First-principles data

MgLa2GeO6 (R-3), Li substituting for Ge, 1 in 4 / DFT-HSE06 / calculated largest gap near E_F: 4.403 eV / net spin magnetisation per cell: 3 μ_B / largest atomic spin magnetic moment: 0.442 μ_B / calculated HOMO-LUMO gap: 1.033 eV
ZrNbTe4 (P-3m1), neutral H interstitial, 24-atom cell, from the pure elements / PET-MAD-S 1.6 (machine-learned potential) (remark: doubtful: it includes the strain energy of another functional's geometry) / defect formation energy: 0.32 eV
TiMo₇ (P4/mmm) / r2SCAN+D3(BJ)-ATM / density of states N(E) averaged over approximately E_F ± 0.4 eV: 0.515 states/eV per atom
In₃Te₂(112̄0) (R3̄m), 8.6 Å thin film / HISS / calculated band gap: 0.00 eV
SrBi₂O₆ (P3̄1m), Y_Sr, 1 out of 6 / r2SCAN+SOC / ΔE_sub: -1.62 eV
stannite Cu2CdSiTe4 (I-42m), Pt substituting for Cd, 1 in 4 / DFT-HSE06 (remark: doubtful: it includes the strain energy of another functional's geometry) / ΔE_sub: 1.63 eV
fluorite CaF₂, Ce_Ca, 1 out of 8 / DFT-PBEsol / a: 5.490 Å / average bond length at the dopant site (8 nearest neighbors): 2.438 Å / volumetric strain based on volume per atom: 3.618 %
ScInSe₂ (R3m), Sb_Se (site 1 of 2), 1 out of 26 / PET-MAD-S 1.6 (machine-learned potential) / ΔE_sub: 1.96 eV
La₄NiPt₃Sn₂ (Cm) / DFT-r2SCAN / formation enthalpy: -1.04 eV atom⁻¹
ULa2O6 (P-3m1) / BLYP / formation enthalpy: -3.49 eV atom⁻¹
CuMnSnSe4 (Imma), neutral Sn-on-Mn antisite, 28-atom cell, from the pure elements / AM05 (remark: doubtful: it includes the strain energy of another functional's geometry) / defect formation energy: 0.34 eV
V3PtN (C2/m), (100) surface, 17.6 Å film / DFT-HSE06 / electron work function: 4.90 eV